Simulation summary

harmonic transition-state theory on rev-vdW-DF2 gives the surface reaction CHNH2(a) → NH2(a) + CH(a) over Si-terminated IrSi(011) (axes b < a < c) (remark: this method missed its lab check on barriers) a log10 k_fwd (s⁻¹) at 200 °C of 8.4, a log10 k_fwd (s⁻¹) at 300 °C of 9.3, a log10 k_fwd (s⁻¹) at 400 °C of 9.9 and a log10 of the site-normalized backward rate constant in s⁻¹ at unit coverages, 300 °C of 7.7.